DFT results

When the point defect Cᵢ in α-aluminium oxide (R3̄c) is calculated with DFT-HSE06 (remark: a lower state may be missing; this method missed its lab check on levels), the photoluminescence linewidth at 300 K for recombination of a valence-band hole with the defect in charge state -1 is 1.00 eV. We ran DD-RSH-CAM on the point defect Taᵢ in ZnTe (zinc telluride) (remark: a lower state may be missing; this method missed its lab check on levels) and found that its photoluminescence linewidth at 300 K for recombination of a valence-band hole with the defect in charge state +1 is 0.27 eV. We ran DFT-HSE06 on the point defect Cu(Cd) in zinc-blende cadmium(II) sulfide (remark: this method missed its lab check on levels) and found that its luminescence band width at 300 K for capture of an electron by the defect with charge 0 is 0.29 eV. We ran DD-RSH-CAM on the point defect As(Zn) in ZnSe (zinc(II) selenide) and found that its photoluminescence linewidth at 300 K for recombination of a valence-band hole with the defect in charge state 0 is 0.49 eV. When the point defect Niᵢ in h-boron nitride (P6₃/mmc) is calculated with DD-RSH-CAM (remark: a lower state may be missing; this method missed its lab check on levels), the luminescence band width at 300 K for capture of an electron by the defect with charge +2 is 0.63 eV. When the point defect Ga(C) in 4H-carborundum (P6₃mc) (Wyckoff 2b site, 4-fold coordinated by Si, mean neighbour distance 1.88 Å) is calculated with DFT-HSE06 (remark: not checked against measurements), the photoluminescence linewidth at 300 K for recombination of a valence-band hole with the defect in charge state -1 is 0.42 eV. We ran DD-RSH-CAM on the point defect Cr(Ga) in GaP (gallium(III) phosphide) (remark: this method missed its lab check on levels) and found that its luminescence band width at 300 K for capture of an electron by the defect with charge 0 is 0.25 eV. We ran DD-RSH-CAM on Sc on Si's site in β-Si3N4 (P63/m) (remark: a lower state may be missing; this method missed its lab check on levels) and found that its luminescence band width at 300 K for capture of an electron by the defect with charge 0 is 0.70 eV. We ran DFT-HSE06 on the point defect W(Zr) in ordered Hf₀.₅Zr₀.₅O₂ (P1̄) (ordered alloy) and found that its photoluminescence linewidth at 300 K for recombination of a valence-band hole with the defect in charge state +1 is 0.65 eV. We ran DFT-HSE06 on the point defect In(Li) in ferroelectric LN (R3c) and found that its photoluminescence linewidth at 300 K for recombination of a valence-band hole with the defect in charge state +1 is 0.53 eV. When Ru on Ga's site in wurtzite GaN (P63mc) is calculated with DFT-HSE06 (remark: a lower state may be missing), the photoluminescence linewidth at 300 K for recombination of a valence-band hole with the defect in charge state 0 is 0.53 eV. We ran DD-RSH-CAM on C on O's site in Dy2O3 (Ia-3) (remark: a charge may not be stable) and found that its photoluminescence linewidth at 300 K for recombination of a valence-band hole with the defect in charge state +3 is 0.95 eV. When the point defect In(Ti) in rutile titania is calculated with DD-RSH-CAM (remark: a lower state may be missing; this method missed its lab check on levels), the luminescence band width at 300 K for capture of an electron by the defect with charge 0 is 0.78 eV. We ran DD-RSH-CAM on the point defect C(Al) in CuAu-ordered Ga₀.₅Al₀.₅As (ordered alloy) (remark: this method missed its lab check on levels) and found that its photoluminescence linewidth at 300 K for recombination of a valence-band hole with the defect in charge state 0 is 0.24 eV. We ran DD-RSH-CAM on Ge on Mg's site in rutile MgF2 (P42/mnm) and found that its photoluminescence linewidth at 300 K for recombination of a valence-band hole with the defect in charge state -1 is 0.90 eV. We ran DD-RSH-CAM on the point defect Cr(B) in cubic boron monoarsenide (F4̄3m) (remark: this method missed its lab check on levels) and found that its photoluminescence linewidth at 300 K for recombination of a valence-band hole with the defect in charge state -1 is 0.22 eV. We ran DFT-HSE06 on the point defect Ni(Ge) in ordered Ge₀.₂₅Si₀.₇₅ (P4̄m2) (ordered alloy) (remark: this method missed its lab check on levels) and found that its photoluminescence linewidth at 300 K for recombination of a valence-band hole with the defect in charge state -1 is 0.22 eV. When the point defect Wᵢ in C (carbon) (Fd3̄m) is calculated with DD-RSH-CAM (remark: a lower state may be missing; not converged with the cell's size; this method missed its lab check on levels), the luminescence band width at 300 K for capture of an electron by the defect with charge +1 is 0.50 eV. We ran DFT-HSE06 on the point defect Na(In) in InP (indium(III) phosphide) and found that its luminescence band width at 300 K for capture of an electron by the defect with charge -1 is 0.27 eV. When Ce on Zn's site in wurtzite ZnO (P63mc) is calculated with DD-RSH-CAM (remark: not checked against measurements), the photoluminescence linewidth at 300 K for recombination of a valence-band hole with the defect in charge state +1 is 0.71 eV. When the point defect Y(B) in zinc-blende boron monophosphide is calculated with DFT-HSE06, the luminescence band width at 300 K for capture of an electron by the defect with charge +1 is 0.23 eV. We ran DD-RSH-CAM on Si on N's site in GaAl7N8 (Cm) (an ordered alloy, on the 2a site with 3 Al + 1 Ga neighbours at a mean 1.91 Å) (remark: this method missed its lab check on levels) and found that its luminescence band width at 300 K for capture of an electron by the defect with charge 0 is 0.57 eV. We ran DFT-HSE06 on the point defect Ge(Al) in AlAs (aluminium arsenide) (remark: this method missed its lab check on levels) and found that its photoluminescence linewidth at 300 K for recombination of a valence-band hole with the defect in charge state 0 is 0.28 eV. We ran DFT-HSE06 on the point defect Feᵢ in zinc-blende Ge₀.₅Si₀.₅ (remark: a lower state may be missing; this method missed its lab check on levels) and found that its photoluminescence linewidth at 300 K for recombination of a valence-band hole with the defect in charge state 0 is 0.20 eV. We ran DD-RSH-CAM on the point defect Ga(Y) in YAG (yttrium aluminum garnet) and found that its luminescence band width at 300 K for capture of an electron by the defect with charge +1 is 0.82 eV.